First-principles data

Formula	System	Method	Remark	Quadrupole coupling constant C_Q of ¹¹⁵In [MHz]
amorphous InGaZnO4	In atom (bonded to 5 O; 3.89 Å from the defect) at an O vacancy holding one H (charge +1; as H on metal; the missing O was bonded to 1 Ga and 3 Zn; nearest metals Zn at 1.8 Å, Zn at 1.9 Å, Zn at 2.6 Å, Ga at 3.0 Å and In at 3.4 Å)	HSE06 on r2SCAN geometries	such values missed their lab check, which had only other elements; a learned potential made the glass	275